With B3LYP-D4/C-PCM with no outer waters, we obtain for Ga(NH3)2(OH)(H2O)3²⁺ (aq) (octahedrally coordinated, singlet spin state) a shortest bond length from Ga to ammonia of 2.038 Å, a longest bond length from Ga to ammonia of 2.052 Å, a Ga–O(hydroxo) bond length of 1.869 Å, a shortest Ga–Ow bond distance of 2.097 Å and a longest Ga–OH2 bond length of 2.146 Å.